First-principles data

* Mn-Ga-Al compound Mn3Ga2Al [Cmmm]: r²SCAN volumetric mass density 6.54 g/cm³, decomposition energy (negative if stable) 0 meV per atom, atomisation energy per atom 3.43 eV atom⁻¹, DOS at EF 0.34 per eV per atom